Calculated properties

Crystal; Space group; Case; Functional; Result
(001) NiWO4 surface; P2/c; film thickness 9.8 Å; PBEsol; ionization potential (IP) 6.30 eV
In3Ga2P3As2; Imm2; (100) surface, 6.2 Å film; PBE; calculated band-gap energy 0.37 eV
GeSi2N4; I-42d; point defect Al_Ge, site fraction 1/4; PBE; substitutional energy -1.48 eV
NbWSSe3; Pmm2; vanadium replacing niobium (next to 4 S and 2 Se), site fraction 1/4; rVV10; substitutional energy 0.74 eV
(100) Y3Al2 surface; P42/mnm; film thickness 16.5 Å; PBE; "average nearest-neighbor distance 2.990 Å; film thickness measured between the outermost atomic centers 15.62 Å; shortest interatomic contact 2.758 Å"
HgZnSTe; P3m1; point defect Al_Hg (next to 4 S), site fraction 1/8; RPBE; calculated energy gap between occupied and unoccupied states 0.000 eV
In2SbAs; P-4m2; -; PBE+D3(BJ); volume 31.9 Å^3/atom
(110) CoCu2 surface; I4/mmm; film thickness 5.2 Å; r²SCAN; "DOS within ~0.2 eV of E_F 0.403 states/eV per atom; spin polarization P close to the Fermi level -30.04 %; largest local magnetic moment (spin contribution) 1.969 Bohr magnetons"